Simulation summary

anatase TiO$_{2}$ (I41/amd) with a 3.12% F fraction on the O sublattice (1.8×10²¹ cm⁻³), periodic charge-neutral doping, pristine r2SCAN lattice constants, SOC not included | LAK on r2SCAN geometries (remark: not checked against measurements) | ΔE$_{VBM}$ (doped minus undoped, host cores aligned): -0.095 eV | retained spectral weight at the valence band maximum (VBM): 95 % | F share of the VB edge: 0.1 % | doping-induced conduction band edge shift (aligned at the host cores): 0.039 eV | Bloch character retained by the conduction band edge: 98 % | F contribution to the conduction band minimum: 0.0 %
Eu-doped polar orthorhombic HfO$_{2}$ (Pca2₁) with Eu on 18.8% of cation sites and charge-compensating vacancies on 4.69% of O sites, relaxed lattice parameters and positions (zero stress), one Hf$_{26}$Eu$_{6}$O$_{61}$ SQS, no configurational averaging | LDA (remark: the polar phase is strongly distorted; a more distorted form of the stress-free polar phase is lower) | mean static dielectric constant at fixed strain: 24.4 | ε$_{a}$ at fixed strain (static, long axis): 21.1 | clamped static relative permittivity along b: 23.3 | κ along the polar axis c (static, fixed strain): 28.7
Br-terminated Ge(100)-(2×1) (one Br per dimer atom), etch step (*Ge)2GeBr2 → the surface without it + GeBr2(g) (GeBr2 leaving; once the site has reacted with 1 Br2), simulation cell of 1.28 nm² | transition-state theory on r2SCAN+rVV10 (remark: this method missed its lab check on barriers; a lower path may exist; includes the strain of a crowded layer; one ligand starts as a bridge to another atom; other bonds change too) | decadic logarithm of the rate coefficient in s⁻¹ for passage over the barrier at 25 °C: 1.7 | decadic logarithm of the rate coefficient in s⁻¹ for passage over the barrier at 250 °C: 6.5 | decadic logarithm of the rate coefficient in s⁻¹ for passage over the barrier at 600 °C: 9.1
α-alumina, Al$_{i}$ center, spin state with total moment 0 μB for defect charge +1 and 1 μB for defect charge 0, metastable form of the defect at charge +1 | r2SCAN (remark: a lower electronic state was found; such values missed their lab check) | reorganisation energy λ for q = +1, starting at the q = 0 equilibrium geometry: 2.24 eV | mean number of phonons emitted (Huang–Rhys factor) on relaxing in charge state +1 from the charge 0 geometry: 39 | effective vibrational energy ħΩ of the charge +1 state along the +1/0 configuration coordinate: 52 meV | effective vibrational energy ħΩ of the charge 0 state along the +1/0 configuration coordinate: 53 meV | spectral width of the emission at T = 0 K (h⁺ capture, initial q = 0): 0.67 eV